First-principles data

HSE06 run on Mg13Se7S6 in P63 finished: calculated minimum direct band gap = 3.96 eV
r²SCAN run on CdZnSb3As in P41, (101) surface finished: surface formation energy = 0.4 J/m²